Calculated properties

| formula | case | method | remark | energy of adsorption, negative when adsorption is favorable [eV] |
|---|---|---|---|---|
| AlMe2Cl adsorbed on α-cristobalite SiO2(101) with 4.9 OCH3 per nm² | coverage 0.61 per nm², intact | HSE06-D3//r2SCAN+rVV10 | not checked against measurements; distant slab atoms move, so it may depend on the cell's size; counts from the monomer, though the vapour can be largely dimers; at best metastable, as a reacted form is lower in r2SCAN+rVV10 | -1.20 |